Computed values

rhombohedral CuAg$_3$O$_2$ (space group R$\bar{3}$m) / RPBE (remark: doubtful: it includes the strain energy of another functional's geometry) / formation energy referenced to the Pn$\bar{3}$m phases of Cu$_2$O and Ag$_2$O: -6.656 meV per atom